Computed values

monoclinic Nb3SnO8 [P2]; PET-OMat-S (machine-learned potential); volume 13.3 Å³ per atom
rhombohedral RbCuF6 [R-3m]; LDA; hole mass (harmonic mean over directions) 4.690 m_e
orthorhombic Ta3VCo2 [Fmm2]; HSE06; volume 14.5 Å³ per atom
rhombohedral AgAl4 [R-3m], under uniaxial strain of -1.2% in the [1-100] direction; EAM (force field); volume 16.6 Å³ per atom